[DFT (r2SCAN)] CaZr2Ir2 in I4/mmm, No. 139: volume per atom = 19.9 Å³ per atom
[DFT (r2SCAN)] RuRh8 in I4/mmm, No. 139, (411) surface: work function = 4.87 eV
[r²SCAN, for the best-conducting or the mean polarisation] LaC in I4/mmm, No. 139 (remark: above a zero of ε1 at 3.33 eV that is too damped to count): lowest plasmon energy ħω_p (highest-conductivity or averaged polarization) = 11.59 eV
[a photodiode's simulation (drift-diffusion, with HSE06's gap and AMSET on r²SCAN's bands)] BaAg2SnS4 in I222: photodetector bandwidth = 1.95 GHz, η × f_3dB = 1.95 GHz, saturation photocurrent density = 93.2 A/cm², photodiode quantum efficiency (QE) at 193 nm = 100 %